Computed values

[rev-vdW-DF2] CN adsorbed on Al-terminated θ-CuAl2(001), A = 1.46 nm²: work function at a coverage of 0.7 per nm² = 4.07 eV, average Bader charge per adsorbate at a coverage of 0.7 nm⁻² = -1.13 e, work function at a coverage of 2.7 per nm² = 4.41 eV, average Bader charge per adsorbate at a coverage of 2.7 nm⁻² = -1.11 e
[r2SCAN on r2SCAN+rVV10 geometries] clean Al(111), N atom (in C6H18HfN3; bonded to 2 C and Hf; one of 2 alike) of the adsorbed product of the step Hf(NMe2)4 → Hf(NMe2)3* + NMe2*, adsorbed at a surface density of 0.91 × 10¹⁴ per cm² (remark: the product may have lower forms): atoms-in-molecules (AIM) charge on N in the ground state = -1.29 e, max–min spread in initial-state N 1s chemical shifts among like atoms = 0.10 eV
[DFT-r2SCAN] Ge-I, substitutional Mn impurity (Mn_Ge), ground-state structure at each charge state q: algebraically smallest eigenvalue of Pij, the elastic dipole tensor, in the -1 charge state with EF at the valence-band edge (positive if the crystal expands) = -2.3 eV, middle eigenvalue of the elastic dipole tensor, charge state -1, EF at the valence band maximum (positive for lattice expansion) = 3.7 eV, largest elastic dipole eigenvalue at charge -1, Fermi energy at the valence-band maximum (positive if the lattice expands) = 3.7 eV
[DFT-r2SCAN] S substituting for Al at the Σ3 (112)[1-10] symmetric tilt grain boundary in CsCl-type NiAl, one solute atom per 0.80 nm² (remark: not checked against measurements): change in ideal work of separation per segregant atom, Rice-Wang thermodynamic model, segregant at its most favourable site on either fracture surface (negative if embrittling) = -2.34 eV, areal change in separation energy caused by the solute, for the most favorable site on either fracture surface = -0.47 J m-2, surface segregation energy from a substitutional site in bulk NiAl, solute at its most stable site on either fracture surface (negative if bound) = -3.16 eV
[ωB97M-V//ωB97X-D3(BJ)] vapor-phase elimination of atomic I from NbI5 to give NbI4 (remark: not checked against measurements; far from the other functionals): bond dissociation energy at 0 K = 1.03 eV
[ωB97M-V//PBE0-D3(BJ)] gas-phase reaction TiCl(NH2)3 → TiCl(NH2)2 + NH2 (remark: not checked against measurements): BDE_298 = 336.1 kJ/mol, Gibbs energy change on reaction at 298 K and 1 bar = 285 kJ/mol, Gibbs energy change on reaction at 500 K and 1 bar = 251 kJ/mol, Gibbs energy change on reaction at 700 K and 1 bar = 218 kJ/mol
[rev-vdW-DF2] CH3OH(ads) on F-precovered Ir(111) with an F areal density of 13.6 × 10^14 cm⁻², A = 1.03 nm²: q_Bader(ads) = 0.30 e, change in work function due to adsorption = -1.02 eV, highest adsorbate normal-mode frequency (harmonic approximation) = 3072 cm^-1
[a collision-limit estimate on ωB97M-V//PBE0-D3(BJ)] gas-phase reaction AlH2(OH) → AlH(OH) + H (remark: not checked against measurements): upper-bound log10 k(p→∞) at 200 °C, with k in s⁻¹ = -23.0, upper-bound log10 k(p→∞) at 300 °C, with k in s⁻¹ = -16.1, upper-bound log10 k(p→∞) at 400 °C, with k in s⁻¹ = -11.2
[optB88-vdW//rev-vdW-DF2] dissociation of cyclo[CH(O)CH2CH2CHCHCH2CH2CH]* into COD* and O* on the Rh(211) surface, cod: 1,5-cyclooctadiene (remark: the same calculation in rev-vdW-DF2 missed its lab check): ETS − EIS, with the adsorbed reactant as initial state = 0.70 eV
[DFT-PBEsol] Heusler LuCu2In (space group Fm-3m), DFT-r2SCAN optimised crystal structure: areal ballistic conductance for transport normal to the (001) plane = 0.546 ×10¹⁵ S/m², areal ballistic conductance for transport normal to the (110) plane = 0.553 ×10¹⁵ S/m², areal ballistic conductance for transport normal to the (111) plane = 0.589 ×10¹⁵ S/m²
[DFT-PBEsol] wurtzite-type GaN with magnesium substituted on 16.7% and titanium on 16.7% of the cation sites, unstressed, one Ga32Mg8Ti8N48 SQS, uniform polarity inversion across the flat-layer hexagonal state (remark: the same calculation in r2SCAN+rVV10 missed its lab check; real films switch at far lower fields): intrinsic switching field from the maximum slope of the energy path, forward = 23.3 MV/cm, backward-switching intrinsic Ec, from the steepest gradient of the energy–polarization path = 24.1 MV/cm
[rev-vdW-DF2] gaseous Zr(C5Me5)(BH4)3, from the crystal with space group P-1, 2 formula units per primitive cell: permanent electric dipole moment (μ) = 5.56 D, mean Zr-C bond length = 2.527 Å, mean Zr-B bond length = 2.357 Å